DFT results

[PBEsol ΔSCF on r2SCAN+rVV10 geometries] amorphous InGaZnO4 bearing 6.9 OH groups per square nanometer, surface Zn atom (bonded to 4 O; 2.5 Å below the adsorbate-free surface's top heavy atom) beside reacted ClF3 (split into ClF2O (with O from the slab, on In) and F (on In)), coverage 0.86 × 10¹⁴ cm⁻² (remark: its lab check passed, but had no case like this; one small patch, and a learned potential made the glass; the surface is metastable, as it has a lower form; its calibration, in a metal, may not carry over; other products may be lower): Zn 2p3/2 core ionization energy (relative to the vacuum level of the surface with no adsorbate, calibrated using one experimental peak) = 1026.05 eV
[PBEsol ΔSCF on r2SCAN+rVV10 geometries] fluorinated wurtzite ZnO(0001), with 5.6 bridging F per nm² (remark: its lab check passed, but had no case like this; the slab has an unscreened polarization field; its calibration, in a metal, may not carry over): zinc 2p3/2 ionisation energy (interior line, approx. 5 Å below the surface, relative to vacuum, calibrated against a single measured line) = 1026.69 eV